First-principles data

We ran LDA on Al8AuPt3 (Pm-3m, #221) and found that its heat of formation is -0.82 eV per atom.
When Al3Rh (P6_3/mmc, #194) is calculated with LDA, the heat of formation is -0.65 eV per atom.
When ordered Mg0.25Cd0.5Zn0.25O (R3m, #160) is calculated with GGA-PBEsol, the heat of formation is -1.49 eV per atom.
When PbMnTi (P6_3/mmc, #194) is calculated with r²SCAN (remark: doubtful), the heat of formation is -0.07 eV per atom.
We ran r²SCAN on Tl2PBi (I-42d, #122) and found that its heat of formation is 0.19 eV per atom.
We ran GGA-PBEsol on CaRu2S6 (P-31m) and found that its heat of formation is -0.67 eV per atom.
When Mg2Cd4STe5 (P3m1, #156) is calculated with PBEsol+SOC (remark: doubtful: it includes the strain energy of another functional's geometry), the heat of formation is -0.56 eV per atom.
We ran rMS-RPBEl on CaCrO4 (I41/amd) and found that its heat of formation is -2.17 eV per atom. Measurements on CaCrO4 (I41/amd) find a formation enthalpy of -1379 kJ/mol (tetragonal).